When a neutral vacancy on the yttrium sublattice (V_Y) (site 2 of 2) in orthorhombic Y2ScInN4 (Pmm2) (32 atoms per supercell) is calculated with DD-RSH-CAM, the calculated largest spacing between adjacent energy levels near the Fermi level is 1.539 eV and the calculated HOMO-LUMO gap is 0.000 eV. We ran DFT-HSE06 on HgZn7S7Te (Pm) and found that its calculated largest spacing between adjacent energy levels near the Fermi level is 1.511 eV and its calculated HOMO-LUMO gap is 1.511 eV. When monoclinic PbCd2Te3 (Cm) is calculated with DFT (LDA), the calculated largest spacing between adjacent energy levels near the Fermi level is 0.744 eV and the calculated HOMO-LUMO gap is 0.744 eV. When an indium-on-mercury substitution (In_Hg) in tetragonal HgZnS2 (P-4m2) (substitution level 1/8) is calculated with v2-sregTM, the calculated largest spacing between adjacent energy levels near the Fermi level is 0.738 eV and the calculated HOMO-LUMO gap is 0.000 eV.